Calculated properties

rhombohedral WS2 | LDA (VWN) (remark: doubtful: it includes the strain energy of another functional's geometry) | E − E_2H 1.27 meV/atom
ReTe2 (space group P-3m1) | LDA (remark: doubtful: it includes the strain energy of another functional's geometry) | E − E_2H 124.3 meV/atom